tetragonal MgW<sub>4</sub>Ir<sub>5</sub> in P4/mmm, no. 123 / vdW-DF2 / density of electronic states g(E) within roughly 0.2 eV on either side of the Fermi level 0.478 states/eV per atom
Sc3Au2Ga4 in C2/m, (001) surface, 14.6 Å film / SG4 / density of electronic states g(E) within roughly 0.2 eV on either side of the Fermi level 0.494 states/eV per atom
orthorhombic Hf<sub>6</sub>CN<sub>5</sub> in Cmmm, no. 65, (0 1 0) surface plane, t<sub>film</sub> = 13.6 Å / WC / density of electronic states g(E) within roughly 0.2 eV on either side of the Fermi level 0.261 states/eV per atom
Nb<sub>3</sub>Au<sub>2</sub>, (110) surface slab, around 10 Å in thickness / DFT-r2SCAN / density of electronic states g(E) within roughly 0.2 eV on either side of the Fermi level 0.703 states/eV per atom
tetragonal Ag<sub>9</sub>Cu in P4/mmm, no. 123, (1 0 1) surface plane, t<sub>film</sub> = 11.3 Å / DFT-HSE06 / density of electronic states g(E) within roughly 0.2 eV on either side of the Fermi level 0.241 states/eV per atom
rhombohedral La<sub>2</sub>PTe in R3m, no. 160, (11-20) surface plane, t<sub>film</sub> = 8.5 Å / r²SCAN+SOC / density of electronic states g(E) within roughly 0.2 eV on either side of the Fermi level 0.531 states/eV per atom
orthorhombic Co<sub>4</sub>Ni in Immm, no. 71 / DFT-r2SCAN / density of electronic states g(E) within roughly 0.2 eV on either side of the Fermi level 0.865 states/eV per atom / spin polarization P close to the Fermi level -69.97 % / maximum atom-resolved spin moment 1.893 μ_B
monoclinic Ti<sub>4</sub>TaAl<sub>5</sub> in P2/m, no. 10 / optB88-vdW / density of electronic states g(E) within roughly 0.2 eV on either side of the Fermi level 0.789 states/eV per atom
tetragonal V<sub>3</sub>CoNi<sub>2</sub> in P4/mmm, no. 123 / HISS / density of electronic states g(E) within roughly 0.2 eV on either side of the Fermi level 0.557 states/eV per atom
TiMnSb in P4/nmm, (100) surface, 6.1 Å film / DFT-r2SCAN (remark: doubtful) / density of electronic states g(E) within roughly 0.2 eV on either side of the Fermi level 0.486 states/eV per atom / spin polarization P close to the Fermi level 5.08 % / maximum atom-resolved spin moment 2.610 μ_B
SrPd2Au4 in I4/mmm, (100) surface, 10.4 Å film / DFT-HSE06 / density of electronic states g(E) within roughly 0.2 eV on either side of the Fermi level 0.228 states/eV per atom
Ru3Ir2Ni in P3m1, (11-20) surface, 6.7 Å film / DFT-r2SCAN / density of electronic states g(E) within roughly 0.2 eV on either side of the Fermi level 1.421 states/eV per atom